Within DFT (PBEsol), ordered In0.5Al0.5Se (Cc) is found to have a separation of the closest pair of atoms of 2.377 Å.
NbIr (P2_1/m) was studied in DFT (PBEsol), where its separation of the closest pair of atoms equals 2.635 Å.
Ca2Hf3O8 (C2/m) was studied in DFT (r2SCAN), where its separation of the closest pair of atoms equals 2.022 Å.
Y6C2N (C2/m) was studied in DFT (r2SCAN), where its separation of the closest pair of atoms equals 2.429 Å.